compound, case, theory, remark, quadrupole coupling C_Q of ¹⁷O [MHz]
amorphous InGaZnO4 (cooled at 270 K/ps), "O atom (bonded to 3 In and 1 Ga; 3.53 Å from the defect) at interstitial H (charge +1; as a hydroxyl; nearest metals Ga at 2.6 Å, Zn at 2.7 Å, In at 2.7 Å, In at 3.0 Å and In at 3.0 Å)", LAK on r2SCAN geometries, such values missed their lab check; a learned potential made the glass; includes a lasting rearrangement of the glass, -2.71